With GGA-PBEsol, we obtain for an adsorbed Ir monomer on compressively strained Cu(100) (3%, biaxial) (remark: the same calculation in r2SCAN+rVV10 missed its lab check on metal adatoms) an energy of adsorption from the free atom (negative for stable adsorption) of -5.660 eV.

Calculations on a single W adatom on Ru(0001) under 3% of biaxial compression with GGA-PBEsol (remark: the same calculation in r2SCAN+rVV10 missed its lab check on metal adatoms) yield an energy of adsorption from the free atom (negative for stable adsorption) of -7.354 eV.